Within r²SCAN, the sodium gallium hydride NaGaH₄ in I4₁/a, #88 is found to have a magnetization M of 0.00 μB per atom.

Within rev-vdW-DF2, AlICl₄ in C2, #5 is found to have a magnetization M of 0.00 μB per atom.

Within r²SCAN, ZrRe2 in Fd-3m is found to have a magnetization M of 0.00 μB per atom.

Tl3BaInI6 in R3c was studied in r²SCAN+rVV10, where its magnetization M equals 0.00 μB per atom.

Within r²SCAN+rVV10, intermetallic CaAu₂Al in P6₃/mmc, #194 is found to have a magnetization M of 0.00 μB per atom.

Within GGA-PBEsol, Al₂VO₄(PO₄) in P1, #1 is found to have a magnetization M of 0.00 μB per atom.

Within r²SCAN, HfIr in Cmcm is found to have a magnetization M of 0.00 μB per atom.

intermetallic Ba₄InSn₃ in Pmm2, #25 was studied in r²SCAN, where its magnetization M equals 0.00 μB per atom.

Within r²SCAN, Li₅SbSe in P4/mmm, #123 is found to have a magnetization M of 0.00 μB per atom.

Within r²SCAN+rVV10, anti-K2NiF4-type Ca₄P₂O is found to have a magnetization M of 0.00 μB per atom.

the rubidium tin telluride Rb₂SnTe₅ in I4/mcm, #140 was studied in GGA-PBE, where its magnetization M equals 0.00 μB per atom.

Sr2CaGa6 in P6/mmm was studied in r²SCAN, where its magnetization M equals 0.00 μB per atom.

CsHg5Cl11 in C2/m was studied in r²SCAN+rVV10, where its magnetization M equals 0.00 μB per atom.

Within r²SCAN, Ba8Ge in Fm-3m is found to have a magnetization M of 0.15 μB per atom.

Within r²SCAN, the sodium copper sulfide NaCu₃S₈ in R3̄, #148 is found to have a magnetization M of 0.00 μB per atom.

intermetallic CaAuSn in F4̄3m, #216 was studied in r²SCAN, where its magnetization M equals 0.00 μB per atom.

Within r²SCAN+rVV10, Tl3LaCu2S4 in C2/m is found to have a magnetization M of 0.00 μB per atom.

Bi₄Po₃ in R3̄m, #166 was studied in vdW-DF-cx, where its magnetization M equals 0.00 μB per atom.

Within HSE, LiGaO2 in Pmc21 is found to have a magnetization M of 0.00 μB per atom.

the sodium niobium molybdenum oxide NaNbMoO₆ in Pc, #7 was studied in r²SCAN, where its magnetization M equals 0.00 μB per atom.

Within r²SCAN, ZnBe3Te4 in P-43m is found to have a magnetization M of 0.00 μB per atom.

the lithium lanthanum arsenide Li₃LaAs₂ in P3̄m1, #164 was studied in r²SCAN+rVV10, where its magnetization M equals 0.00 μB per atom.

Within GGA-PBE, the lithium aluminum boride Li₅AlB₂ in P3m1, #156 is found to have a magnetization M of 0.00 μB per atom.

Within r²SCAN+rVV10, HgTeO₃ in Aem2, #39 is found to have a magnetization M of 0.00 μB per atom.

Na5S2Br in P3m1 was studied in r²SCAN+rVV10, where its magnetization M equals 0.00 μB per atom.

CsKCl₂F₂ in P4/mmm, #123 was studied in r²SCAN, where its magnetization M equals 0.00 μB per atom.

In₂AsSeBr in Cmc2₁, #36 was studied in HSE, where its magnetization M equals 0.00 μB per atom.

the lanthanum niobium oxide LaNbO₄ in Cmc2₁, #36 was studied in r²SCAN, where its magnetization M equals 0.00 μB per atom.

LuN6 in P63/m was studied in r²SCAN, where its magnetization M equals 0.00 μB per atom.

(HF)(NF₃) in Cmc2₁, #36 was studied in r²SCAN, where its magnetization M equals 0.00 μB per atom.

Within optB88-vdW, Ge5Te4I2 in Cm is found to have a magnetization M of 0.00 μB per atom.

Within optB86b-vdW, CaGeI₄ in Pmma, #51 is found to have a magnetization M of 0.00 μB per atom.